| formula | space group | system | theory | mean bond length between the Hg site and its 6 nearest neighbours [Å] |
|---|---|---|---|---|
| Pb$_3$Hg$_2$Sn$_3$S$_8$ | No. 8 | - | PBEsol | 2.799 |
| Hg5S2Se2Te | C2/m | on the lattice of Pb5S2Se2Te | r2SCAN | 3.098 |
| Pb$_4$HgTe$_5$ | No. 12 | - | HSE06 | 3.134 |